Computed values

Calculations on a bilayer with SnSe₂ on top of GaSe with r2SCAN+rVV10 with HSE06 band edges (remark: this method failed a lab check: barrier for holes) yield a hole barrier from the lower sheet into the upper of 0.141 eV.
Calculations on In2Se3-tet on WSe2 with r2SCAN+rVV10 with HSE06 band edges (remark: this method failed a lab check: barrier for holes) yield a hole barrier from the lower sheet into the upper of 0.236 eV.
With r2SCAN+rVV10 with HSE06 band edges, we obtain for MoSe2 on HfSeS (remark: this method failed a lab check: barrier for holes) a hole barrier from the lower sheet into the upper of -0.502 eV.
With r2SCAN+rVV10 with HSE06 band edges, we obtain for a bilayer with MoTeSe on top of PtTe₂ (remark: this method failed a lab check: barrier for holes) a hole barrier from the lower sheet into the upper of 1.12 eV.
With r2SCAN+rVV10 with HSE06 band edges, we obtain for a bilayer with TiNBr on top of TeO₂ (remark: this method failed a lab check: barrier for holes) a hole barrier from the lower sheet into the upper of 0.335 eV.
Calculations on a bilayer with HfSSe on top of HfSeS with r2SCAN+rVV10 with HSE06 band edges (remark: this method failed a lab check: barrier for holes) yield a hole barrier from the lower sheet into the upper of 0.0633 eV.
Calculations on a bilayer with PtSeTe on top of GaS with r2SCAN+rVV10 with HSE06 band edges (remark: this method failed a lab check: barrier for holes) yield a hole barrier from the lower sheet into the upper of -2.00 eV.
Calculations on a bilayer with PdSe₂ on top of HfSe₂ with r2SCAN+rVV10 with HSE06 band edges (remark: this method failed a lab check: barrier for holes) yield a hole barrier from the lower sheet into the upper of 0.109 eV.